First-principles data

Task: estimate the DFT (r2SCAN) result for As-substituted diamond (Fd-3m, As/(As+C) = 0.781%, As content 1.4×10²¹ cm⁻³) (periodic arrangement of neutral dopant atoms, cell size and shape as in the undoped r2SCAN bulk) (remark: not checked against measurements).
Answer: change in the Fermi level's height above the CBM on including SOC (rigid bands of the undoped host filled with as many electrons) 0.000 eV

Task: estimate the RPBE on rescaled r2SCAN geometries result for an additional S atom in a-Ta₃₆Si₁₄N₅₀ (in one cell, at the most stable site, with nearby atoms Si 2.13, Ta 2.48, Ta 2.64, Ta 2.67 Å away, without zero-point energy) (remark: not checked against measurements; a most stable site has a host atom moved to another place, and a lower one may have been missed; a learned potential made the glass).
Answer: ΔE_sol per atom from triplet S₂(g) at the lowest-energy site -1.31 eV

Task: estimate the DFT (r2SCAN) result for Ge_Ru in a-Ru₅₀Zr₅₀ (avg. over sites) (remark: not checked against measurements; a learned potential made the glass; sites were chosen for an easy hop of the host's atom).
Answer: binding energy of the solute–V_Ru pair at neighbouring sites (positive = bound) 0.09 eV and energy barrier for hopping into an adjacent Ru vacancy 1.22 eV

Task: estimate the LAK on r2SCAN geometries result for 3C-SiC (F-43m) with Mg on 1.56% of the Si sites (7.6×10²⁰ cm⁻³) (periodic array of neutral dopants, at the undoped r2SCAN lattice, no spin-orbit coupling) (remark: not checked against measurements).
Answer: doped-to-pristine valence band velocity ratio with band folding removed, at the level reached by one hole per dopant 0.78, percentage of spectral weight left in the unfolded valence band at the level reached if each dopant contributed one hole 65 %, Mg-projected weight of the valence band at the energy reached by one hole per dopant 1.3 % and undoped-host share of the valence band on the replaced atom at the Fermi level for one hole per dopant 0.4 %

Task: estimate the DD-RSH-CAM result for the point defect K(Mo) in 2H-molybdenum ditelluride (remark: this charge state isn't settled).
Answer: K–Te nearest-neighbour bond length for charge 0 2.98 Å, off-center displacement of K (charge state 0) 0.34 Å, K–Te nearest-neighbour bond length for charge -1 3.01 Å, off-center displacement of K (charge state -1) 0.13 Å, K–Te nearest-neighbour bond length for charge -2 3.01 Å and off-center displacement of K (charge state -2) 0.05 Å

Q: What does hybrid DFT (HSE06) give for a Ga-site vacancy close to the interface of SiO₂ on the polar GaN faces (3.9 Å into the GaN from interface 2 (N-face (0001̄) GaN against SiO₂), site bonded to 4 N) (remark: one site in one model)?
A: The net magnetic moment (spin only) in charge state -1 is 2 μ_B, the R_min(N-N) across the vacancy (charge -1) is 3.45 Å and the Hirshfeld spin moment of the N atom carrying the most spin, charge state -1 is 0.76 μ_B.

Q: What does DFT (r2SCAN) give for the In(Ga)–Beᵢ center in gallium(III) nitride (charge +2, Cs symmetry, local vibrational mode: the 5th highest of 5, in a phonon gap)?
A: The mode kinetic energy fraction on N at 1.68 Å from the defect's Be is 0.32, the mode kinetic energy fraction on N at 1.67 Å from the defect's Be is 0.26, the fraction of the mode's kinetic energy localized on the defect's Be atom is 0.17, the mode kinetic energy fraction on N at 1.63 Å from the defect's Be is 0.07, the greater of the fractional contributions to the mode kinetic energy from the 2 Ga neighbours 2.28 Å away from the Be of the defect is 0.06 and the mode KE fraction on one Ga at 2.28 Å from defect Be (lower of 2 values) is 0.04.

Task: estimate the rev-vdW-DF2 result for the reaction cyclo[CH(SiH2)CHCHCHCH]* → (Cp)* + SiH2* on Si-terminated Mo5Si3(110) (remark: not checked against measurements).
Answer: reaction energy with each species adsorbed separately 0.52 eV

Task: estimate the rev-vdW-DF2 result for the reaction CHCCH(O)CHCCH* → CHCCHCH(O)CC* + H* on Rh(100) (remark: this method missed its lab check).
Answer: E_TS − E_IS, with the adsorbed reactant as initial state 0.91 eV

Q: What does DFT (r2SCAN) give for an In atom (bonded to 6 O; 3.54 Å from the defect) at interstitial H (charge -1; as H on metal; nearest metals Zn at 1.6 Å, Zn at 1.9 Å, Ga at 2.5 Å, Zn at 2.6 Å and Ga at 3.0 Å) in amorphous multicomponent oxide with In, Ga and Zn cations in a mole ratio of 1:1:2 (remark: not checked against measurements; a learned potential made the glass; usually not the lowest form at this charge; without the cell's charged background, about 0.2 eV higher per unit of positive charge; with the core hole its sign may differ)?
A: The In 1s binding energy shift without final-state effects, relative to the In average in the defect-free film is 0.00 eV and the initial-state contribution to the In 1s binding energy shift, referenced to the same atom with no defect present is 0.00 eV.

Task: estimate the r2SCAN+rVV10 result for an orthorhombic (Pca2_1) Hf₀.₅Zr₀.₅O₂(001) ferroelectric capacitor with N-terminated TiN(111) electrodes at zero bias (8 cation planes thick, ordered alloy, rock-salt TiN strained to fit the film, abrupt single-domain model, polarization counted from cubic fluorite, with 1/2 O added and 1/2 H added for each outermost cation at its top interface, polarized toward the top interface, at the interface that the polarization points toward) (remark: not checked against measurements; an electrode reconstructed).
Answer: interfacial Hf–Ti contact density (Hf in the film, Ti in the electrode) 5.0 per nm², shortest contact distance between film Hf and electrode Ti atoms 3.19 Å, mean interfacial bond length between film Hf and electrode Ti 3.49 Å, interfacial Zr–Ti contact density (Zr in the film, Ti in the electrode) 5.0 per nm², shortest contact distance between film Zr and electrode Ti atoms 3.22 Å and mean interfacial bond length between film Zr and electrode Ti 3.55 Å

Q: What does r2SCAN on HSE06 geometries give for the point defect Sc(Y) in C-type yttrium(III) oxide (charge +1, spin 1/2, on the Y site with 6 O at a mean 2.28 Å, about C1 symmetry, nucleus: O with 4 Y at 2.23 to 2.34 Å, 3.06 Å from the atom with the most spin) (remark: in a test radical the isotropic part was over 25% off the all-electron value)?
A: The isotropic ¹⁷O hyperfine constant A_iso is -3.43 MHz and the anisotropic part b of the ¹⁷O hyperfine interaction (A∥ = a_iso + 2b) is -4.92 MHz.